Computed values

When the SrMg16Al12(211) surface (No. 217) is calculated with r²SCAN, the surface energy is 0.79 J/m².